At the r²SCAN level, a dilute H impurity in Nb10C7 in C2/m shows a solution energy of H on the C site of -0.26 eV, a ΔH_sol(H on C site) at saturation of 0.22 eV and a H_C defect relaxation volume ΔV_rel of -2.9 Å^3.